Calculated properties

Ag3Ge5P6 (space group I-43m) by a fit to the RPA's screening (on r2SCAN's bands) → inverse range of the screening 1.26 Å⁻¹
RbLi6(BO3)2F (space group No. 62) by a fit to the RPA's screening (on r2SCAN's bands) → inverse range of the screening 1.36 Å⁻¹
beryllium aluminate (space group No. 164) by a fit to the RPA's screening (on r2SCAN's bands) → inverse range of the screening 1.52 Å⁻¹
double perovskite La2MgSnO6 by a fit to the RPA's screening (on r2SCAN's bands) → inverse range of the screening 1.44 Å⁻¹
(AsH3)(H2S)7(As4S4)4 (space group No. 1) by a fit to the RPA's screening (on r2SCAN's bands) → inverse range of the screening 1.19 Å⁻¹
Hf3CO4 (space group No. 166) by a fit to the RPA's screening (on r2SCAN's bands) → inverse range of the screening 1.49 Å⁻¹
gallium(III) sulfide (space group No. 36) by a fit to the RPA's screening (on r2SCAN's bands) → inverse range of the screening 1.24 Å⁻¹
RbLiO (space group No. 62) by a fit to the RPA's screening (on r2SCAN's bands) → inverse range of the screening 1.27 Å⁻¹
Zn4GeTe5 (space group No. 156) by a fit to the RPA's screening (on r2SCAN's bands) → inverse range of the screening 1.17 Å⁻¹
RbCdBrCl2 (space group No. 127) by a fit to the RPA's screening (on r2SCAN's bands) → inverse range of the screening 1.24 Å⁻¹
monoclinic Y2O3 (space group C2/m) by a fit to the RPA's screening (on r2SCAN's bands) → inverse range of the screening 1.43 Å⁻¹
NaLiBe3O4 (space group I41/a) by a fit to the RPA's screening (on r2SCAN's bands) → inverse range of the screening 1.43 Å⁻¹
bismuth arsenate (space group No. 11) by a fit to the RPA's screening (on r2SCAN's bands) → inverse range of the screening 1.32 Å⁻¹